Calculated properties

Task: estimate the LDA result for CSiO4 (P-6m2) (remark: doubtful).
Answer: directional harmonic mean hole mass ⟨1/m_h*⟩⁻¹ 1.868 m_0

Q: What does PBE give for NiSi2 (Fm-3m) (-2% uniaxial strain along [111])?
A: The lowest q = 0 optical phonon frequency ν_opt (minus sign if imaginary) is 294.6 1/cm.

Task: estimate the PET-OMat-S (machine-learned potential) result for ZrTi3Si4 (Cmc21) (+3% biaxial strain in the (100) plane).
Answer: energy relative to the unstrained structure 20.89 meV/atom and mean in-plane stress σ_∥ (positive = tensile) 6.875 GPa

Q: What does LDA give for PtFe3 (P4/mmm) (on the lattice of MnFe3)?
A: The total magnetic moment per atom is 1.93 Bohr magnetons per atom.
Measurements on unstrained PtFe3 (Cu3Au (L1_2) type, ordered, Pm-3m) find a saturation moment per atom of 2.2 μB (extrapolated to 0 K, magnetization).